Computed values

Formula & Symmetry & Method & Remark & Result \\
\hline
Li2TaNbO6 & Pmm2 & DFT-PBEsol & doubtful & orientationally averaged effective hole mass (harmonic average) 1.701 mₑ \\
double perovskite FeIrLa2O6 & - & PBE+U & - & ΔH_f -2.65 eV atom⁻¹ \\